Relaxed structures from a DFT study of these cases, among others:
- the reaction HBr(g) → HBr(surface, split or whole) on initially bare MgO(100), after adsorbing 0.7 HBr per nm²
- the reaction HBr(g) → HBr(surface, split or whole) on initially bare MgO(100), after adsorbing 2.8 HBr per nm²
- the removal of one surface atom as MgBr2(g) on initially bare MgO(100), after adsorbing 2.8 HBr per nm²
- the removal of one surface atom as H2O(g) on initially bare MgO(100), after adsorbing 2.8 HBr per nm²
- the reaction HBr(g) → HBr(surface, split or whole) on initially bare MgO(100), after adsorbing 5.7 HBr per nm²
- the removal of one surface atom as MgBr2(g) on initially bare MgO(100), after adsorbing 5.7 HBr per nm²
- the removal of one surface atom as H2O(g) on initially bare MgO(100), after adsorbing 5.7 HBr per nm²
- the reaction HBr(g) → HBr(surface, split or whole) on initially bare MgO(100), after adsorbing 8.5 HBr per nm²

They can include metastable forms and reference structures, such as a clean host or a free molecule. Learned potentials proposed many of the starting structures, and made any amorphous part.

The surface at one coverage (Br16H16Mg48O48), relaxed in r2SCAN+rVV10 with the first 32 atoms held:
128
Lattice="11.8655 0 0 0 11.8655 0 0 0 24" pbc="T T F"
O 1.464 1.476 2
O 4.431 1.476 2
O 7.397 1.476 2
O 10.364 1.476 2
Mg 2.948 2.96 2.04
Mg 5.915 2.96 2.04
Mg 8.881 2.96 2.04
Mg 11.847 2.96 2.04
O 1.464 4.442 2
O 4.431 4.442 2
O 7.397 4.442 2
O 10.364 4.442 2
Mg 2.948 5.926 2.04
Mg 5.915 5.926 2.04
Mg 8.881 5.926 2.04
Mg 11.847 5.926 2.04
O 1.464 7.408 2
O 4.431 7.408 2
O 7.397 7.408 2
O 10.364 7.408 2
Mg 2.948 8.892 2.04
Mg 5.915 8.892 2.04
Mg 8.881 8.892 2.04
Mg 11.847 8.892 2.04
O 1.464 10.375 2
O 4.431 10.375 2
O 7.397 10.375 2
O 10.364 10.375 2
Mg 2.948 11.859 2.04
Mg 5.915 11.859 2.04
Mg 8.881 11.859 2.04
Mg 11.847 11.859 2.04
O 8.873 0.012 4.036
O 5.937 5.94 4.034
O 8.9 8.9 4.048
O 11.841 11.831 4.039
O 2.944 0.009 4.134
Mg 4.481 1.449 4.08
Mg 7.455 1.419 4.129
Mg 10.378 1.407 4.139
O 11.853 2.964 4.052
Mg 1.394 4.439 4.136
Mg 10.389 4.385 4.132
Mg 4.513 4.508 4.1
Mg 7.38 4.479 4.106
Mg 1.473 7.41 4.093
Mg 4.474 7.376 4.128
Mg 7.394 7.442 4.102
Mg 10.313 7.464 4.123
Mg 1.404 10.413 4.114
Mg 4.437 10.353 4.118
Mg 10.316 10.449 4.144
O 5.913 0.006 4.172
Mg 1.314 1.421 4.184
O 5.941 2.948 4.162
O 2.998 2.998 4.151
O 8.861 2.976 4.204
O 2.946 5.938 4.188
O 8.902 5.907 4.181
O 11.844 5.953 4.211
O -0.001 8.866 4.216
O 2.913 8.864 4.207
O 5.886 8.885 4.15
Mg 7.492 10.379 4.168
H 2.799 2.819 5.098
O 4.634 4.536 6.12
O 7.44 7.492 6.123
O 4.534 1.489 6.175
O 10.378 1.517 6.191
O 1.881 1.623 6.151
O 1.51 4.577 6.167
H 5.311 5.226 6.195
Mg 8.779 6.003 6.245
O 4.387 10.379 6.153
O 7.222 10.36 6.219
O 10.349 10.399 6.231
Mg 2.988 11.821 6.197
O 7.319 1.531 6.319
Mg 8.934 2.895 6.278
Mg 5.895 2.995 6.295
O 7.478 4.352 6.307
O 10.27 4.544 6.301
Mg 11.843 5.845 6.321
O 10.435 7.33 6.308
O 4.325 7.455 6.338
Mg 5.892 8.87 6.276
Mg 11.755 8.973 6.269
H 9.497 9.959 6.349
O 1.482 10.328 6.273
Mg 5.838 11.779 6.299
H 11.196 2.004 6.357
Mg 3.071 5.769 6.359
H 8.051 8.196 6.377
Mg 2.991 8.972 6.36
O 1.434 7.428 6.452
H 1.502 3.756 6.672
H 3.871 1.882 6.765
H 1.328 1.579 6.95
H 7.691 10.448 7.063
H 1.133 10.828 7.057
H 7.642 1.128 7.152
H 10.446 4.226 7.215
H 7.256 4.645 7.211
H 4.651 7.228 7.236
H 10.203 7.66 7.209
H 1.463 7.398 7.431
Mg 10.366 0.058 7.539
Br 0.645 0.332 8.724
Br 6.123 8.606 8.848
Br 9.843 2.835 8.918
Br 3.633 5.542 8.906
Br 8.387 6.103 8.854
Br 8.211 11.62 8.936
Br 4.372 0.096 9.008
Br 0.207 5.609 9.025
Br 10.615 8.984 8.966
Br 6.107 3.148 9.06
Br 2.375 9.044 9.083
Mg 6.387 0.906 10.495
Mg 8.217 4.036 10.494
Mg 2.261 6.905 10.549
Mg 10.428 6.94 10.522
Mg 4.557 9.592 10.498
Br 4.158 7.609 12.046
Br 0.424 7.502 12.145
Br 7.702 2.234 12.164
Br 9.064 5.679 12.221
Br 5.768 10.998 12.175
